Calculations on hexagonal MoTi3N4 [P-6m2] with DFT (r2SCAN) yield a N(E) within ~0.2 eV of E_F of 0.596 states/eV per atom.

With DFT (LDA), we obtain for orthorhombic AuCa2 [Cmce] (-0.5% strain applied along the [100] axis) a N(E) within ~0.2 eV of E_F of 0.802 states/eV per atom.

Calculations on rhombohedral Cu4SrP2 [R-3m] with DFT (LDA) yield a N(E) within ~0.2 eV of E_F of 0.233 states/eV per atom.

Calculations on CdRh2In [Fm-3m] with mBEEF yield a N(E) within ~0.2 eV of E_F of 0.348 states/eV per atom and an average v_F of 6.468 10⁵ m/s.

Calculations on trigonal VSnAsO6 [P312] with r2SCAN+SOC (remark: not the ground state) yield a N(E) within ~0.2 eV of E_F of 0.202 states/eV per atom, a maximum spin magnetic moment on a single atom of 1.743 μ_B and a maximum absolute local orbital moment of 0.022 μ_B.

With SCAN, we obtain for tetragonal PtCaSi [P4/nmm] a N(E) within ~0.2 eV of E_F of 0.509 states/eV per atom.

Calculations on Zr2CN [P63/mmc] with hybrid DFT (HSE06) yield a N(E) within ~0.2 eV of E_F of 0.292 states/eV per atom.

Calculations on cubic InV3 [Pm-3n] with DFT-PBEsol yield a N(E) within ~0.2 eV of E_F of 1.941 states/eV per atom.

With hybrid DFT (HSE06), we obtain for hexagonal AlPtHf [P6_3/mmc] a N(E) within ~0.2 eV of E_F of 0.630 states/eV per atom.

With DFT (LDA), we obtain for cubic SnFeRuZr [F-43m] (+0.8% strain applied along the [110] axis) a N(E) within ~0.2 eV of E_F of 0.172 states/eV per atom, an average v_F of 2.158 10⁵ m/s, an E(ε) − E(0) of 0.787 meV per atom and a uniaxial stress σ (positive in tension) of 2.107 GPa.

With DFT-PBEsol, we obtain for trigonal Al2NiPd3La2 [P3m1] a N(E) within ~0.2 eV of E_F of 0.574 states/eV per atom, a G_H of 34.22 GPa, a Young's modulus (Voigt–Reuss–Hill average) of 91.27 GPa, an elastic stiffness c11 of 160.7 GPa, an elastic stiffness c12 of 78.36 GPa and an elastic stiffness c13 of 62.63 GPa.

Calculations on tetragonal Al5RhY [P4/mmm] with DFT (r2SCAN) yield a N(E) within ~0.2 eV of E_F of 0.251 states/eV per atom.

With DFT-PBEsol, we obtain for RuNi2Cu [P-6m2] (-0.75% uniaxial strain along [1-100]) a N(E) within ~0.2 eV of E_F of 1.093 states/eV per atom, an average v_F of 3.157 10⁵ m/s, a direction-averaged ω_p of 6.024 eV, a bulk resistivity × MFP, directional mean of 6.380 10⁻¹⁶ Ω m², an E(ε) − E(0) of 0.502 meV per atom and a uniaxial stress σ (positive in tension) of -1.974 GPa.

With DFT-PBEsol, we obtain for monoclinic SnPd5 [C2/m] (+3% equibiaxial strain in (010), other strain components zero) a N(E) within ~0.2 eV of E_F of 0.784 states/eV per atom, an E(ε) − E(0) of 31.38 meV per atom and a mean in-plane normal stress in the tension-positive convention of 9.988 GPa.

With r2SCAN+rVV10, we obtain for tetragonal NiCoYB2 [I-4m2] a N(E) within ~0.2 eV of E_F of 0.424 states/eV per atom, a direction-averaged ω_p of 4.551 eV, a ħω_p,ab of 4.221 eV, a ħω_p,c of 5.148 eV, a bulk resistivity × MFP, directional mean of 12.21 10⁻¹⁶ Ω m² and a basal-plane ρλ of 13.18 10⁻¹⁶ Ω m².

With HSEsol, we obtain for trigonal SnGeSi [P-3m1] ((0001) biaxial strain, ε = +4.5%) a N(E) within ~0.2 eV of E_F of 0.038 states/eV per atom.

Calculations on orthorhombic W3RuCN3 [Amm2] with hybrid DFT (HSE06) yield a N(E) within ~0.2 eV of E_F of 0.261 states/eV per atom.

Calculations on RhZr [Pm-3m] with SOGGA11 yield a N(E) within ~0.2 eV of E_F of 0.961 states/eV per atom and an average v_F of 5.373 10⁵ m/s.

Calculations on Rh2NiGe [P4/mmm] with r2SCAN+rVV10 yield a N(E) within ~0.2 eV of E_F of 0.944 states/eV per atom and an average v_F of 2.979 10⁵ m/s.

With r2SCAN+D3(BJ), we obtain for monoclinic Au2InSb [Pm] a N(E) within ~0.2 eV of E_F of 0.388 states/eV per atom and an average v_F of 9.620 10⁵ m/s.

With hybrid DFT (HSE06), we obtain for trigonal Hf4CN3 [P-3m1] (cell parameters taken from Nb4CN3) a N(E) within ~0.2 eV of E_F of 0.204 states/eV per atom.

With hybrid DFT (HSE06), we obtain for orthorhombic PtMo3Nb4 [Pmmm] ((001) biaxial strain, ε = +4.5%) a N(E) within ~0.2 eV of E_F of 0.533 states/eV per atom, an E(ε) − E(0) of 67.41 meV per atom and a mean in-plane normal stress in the tension-positive convention of 13.27 GPa.

With MS1, we obtain for Cu4GaAl3 [P4/mmm] a N(E) within ~0.2 eV of E_F of 0.263 states/eV per atom.

With HISS, we obtain for trigonal NiRu2 [P-3m1] ((0001) biaxial strain, ε = +1.6%) a N(E) within ~0.2 eV of E_F of 0.902 states/eV per atom and an average v_F of 5.311 10⁵ m/s.